* Ti6O12BN in P-6: DFT-r2SCAN maximum thickness-mode coupling k_t² for longitudinal bulk acoustic waves 0.0 %, maximum longitudinal piezoelectric coefficient d_33 0.7 pC/N, piezoelectric coefficient e_33 along the direction of its maximum 0.10 C/m2, highest e31,f of a substrate-clamped film 0.14 C/m2, piezoelectric voltage coefficient g_33 along the direction of its maximum 3.4 mV m/N, maximum energy harvesting figure of merit e31,f²/ε 0.1 GPa
* Sn2Ag3Ge3P6 in I-43m: DFT-r2SCAN shear modulus G 37 GPa, modulus of elasticity 94 GPa
* (SF3)(BF4) in R3: the Bethe-Salpeter equation for an X-ray absorption spectrum (on r2SCAN's bands) X-ray absorption cross section at the first maximum of the sulfur K edge from the Bethe–Salpeter equation 1.48 Mb
* CoV in Pm-3m: DFT-r2SCAN computed band gap E_g 0.00 eV
* SbTe3 in R-3m: vdW-DF3-opt2 ΔE_f -0.05 eV/atom
* MgTeBr in P2/m: r2SCAN+rVV10 with independent particles and HSE06's gap, at long wavelengths independent-particle birefringence Δn in the long-wavelength limit 0.332, independent-particle refractive index in the long-wavelength limit 2.31
* CdSrO2 in Pmmn: DFT-r2SCAN computed band gap E_g 2.05 eV
* BeHgTe2 in Pna21, (100) surface plane: r2SCAN+rVV10 surface energy σ 0.34 J/m2
* ScPtP in F-43m: DFT-HSE06 computed minimum direct energy gap 0.68 eV
* Ga2AlO4 in R3m: DFT-r2SCAN ΔE_f -2.37 eV/atom
* MgRbCsGeTe4 in I222: DD-r2SCANH with spin-orbit coupling energy by which the lowest direct gap exceeds the band gap with the DD-r2SCANH functional 0.49 eV
* Sn4Ge4SeS7 in P21: DFT-HSE06 computed band gap E_g 1.24 eV
* MoKO2 in R-3m, temperature: 300, mass of: K, mass: 23.0: Boltzmann equation in r2SCAN+U, with K's mass set to 23 mean fractional linewidth ⟨Γ/ω⟩ at room temperature from the phonon BTE (r2SCAN+U, one element assigned a different mass) 1.39 %, interband tunnelling share of the lattice thermal conductivity at room temperature (Boltzmann equation, r²SCAN+U, modified mass for one element) 1.11 %, four-phonon scattering fraction for heat-carrying phonons at room temperature (BTE, r2SCAN+U, one element's mass changed) 17.4 %, mean free path Λ_50 at which the normalised cumulative κ_lat reaches 0.5 (r²SCAN+U BTE, one element's mass modified, T = 300 K) 32.7 nm
* Nb2NaRbSe4 in R3m: r2SCAN+rVV10 net magnetization 0.00 μB per atom
* PbFCl-type NdOCl: the Bethe-Salpeter equation (on r2SCAN's bands) lowest singlet exciton binding energy from the Bethe–Salpeter equation 0.361 eV, energy of the first non-dark singlet exciton relative to the lowest singlet 134 meV
* Sn2Ni4Ca in I4/mcm: DFT-r2SCAN mass density 7.47 g cm⁻³, ΔE vs. competing phases -21 meV per atom, cohesive energy 4.20 eV/atom, density of states at the Fermi energy 0.57 per eV per atom